First-principles data

PdCu47Ge6 (P1) was studied in r²SCAN, where its shear modulus equals 45 GPa and its Young's modulus equals 123 GPa.

Within r²SCAN, SrB2C2 (I4/mcm) is found to have a shear modulus of 98 GPa and a Young's modulus of 237 GPa.

HfTa2C3 (Cmcm) was studied in r²SCAN, where its shear modulus equals 209 GPa and its Young's modulus equals 510 GPa.

Pt3Al (Pm-3m) was studied in r²SCAN, where its shear modulus equals 100 GPa and its Young's modulus equals 265 GPa.

Ca4Rh7As6 (Im-3m) was studied in r²SCAN, where its shear modulus equals 69 GPa and its Young's modulus equals 174 GPa.

Nb3Cu2Tl2 (P4/nmm) was studied in r²SCAN, where its shear modulus equals 22 GPa and its Young's modulus equals 60 GPa.

Mn13Ge2 (P-1) was studied in r²SCAN, where its shear modulus equals 43 GPa and its Young's modulus equals 110 GPa.

Within GGA-PBEsol, LiTa2N3 (P3112) is found to have a shear modulus of 184 GPa and a Young's modulus of 452 GPa.